Simulation summary

Within LAK on r2SCAN geometries, an O atom (bonded to 1 In, 1 Ga and 1 Zn at 1.82 to 2.02 Å) in a-InGaZnO (In:Ga:Zn = 1:1:2) (pristine structure from quench run 7) (remark: such values missed their lab check; a learned potential made the glass) is found to have a C_Q (e²qQ/h) of ¹⁷O of 5.02 MHz. Within r²SCAN, an In atom (bonded to 5 O; 3.92 Å from the defect) at interstitial H (charge +1; as a hydroxyl; nearest metals Zn at 2.4 Å, Zn at 2.4 Å, In at 2.6 Å, Ga at 2.7 Å and In at 2.9 Å) in amorphous In-Ga-Zn oxide (In:Ga:Zn = 5:1:6) (remark: not checked against measurements; a learned potential made the glass; without the cell's charged background, about 0.2 eV higher per unit of positive charge; with the core hole its sign may differ) is found to have an initial-state ΔBE(In 1s) vs. the In mean in the defect-free film of 0.20 eV and an initial-state indium 1s core-electron binding energy minus that of the same atom without the defect of 0.22 eV. Within harmonic transition-state theory on optB88-vdW//rev-vdW-DF2, the reaction MoO2(acac)2* → MoO2(acac)* + acac* on Mo(110) precovered with 14.3 Al per nm² (1.75 nm² cell, acac: acetylacetonate) (remark: the same calculation in rev-vdW-DF2 missed its lab check on clean surfaces' barriers; the barrier may be too high, as the path starts above the reactants' lowest state; a lower path, on which other bonds change too, may exist; only an estimate, as no saddle converged; may be too fast, as any rise to the separated fragments isn't counted; further bonds break past the saddle) is found to have a log₁₀ of the forward rate constant k_f (s⁻¹) at 200 °C of -3.7, a log₁₀ of the forward rate constant k_f (s⁻¹) at 300 °C of -0.6, a log₁₀ of the forward rate constant k_f (s⁻¹) at 400 °C of 1.6 and a log10 of the reactive sticking probability at 300 °C of 0.0. Within r2SCAN+rVV10, one H2 molecule in La2Si2O7 in the amorphous state (static structure, most stable location in one simulation box, center-to-nearest-atom distance in undisturbed glass: 2.95 Å, shortest contact: H···O 2.68 Å) (remark: a learned potential made the glass) is found to have a total Bader charge of the molecule of 0.00 e, a bond distance within the molecule of 0.754 Å, a largest shift in position of a host atom of 0.05 Å and a strain energy stored in the glass of 0.01 eV.